Computed values

crystal, system, functional, remark, quadrupole coupling C_Q of ¹¹⁵In [MHz]
low-density a-InGaZnO4 (ρ = 5.24 g/cm³), "In atom (bonded to 5 O; 3.45 Å from the defect) at interstitial H (charge -1; as H on metal; nearest metals Ga at 1.6 Å, Zn at 3.1 Å, Zn at 3.2 Å, Ga at 3.2 Å and Zn at 3.3 Å)", HSE06 on r²SCAN geometries, "such values missed their lab check, which had only other elements; a learned potential made the glass; usually not the lowest form at this charge", 250